KSrNbSbO6 (space group F-43m, No. 216) by MACE-MPA-0 (machine-learned potential) -> B_0 98 GPa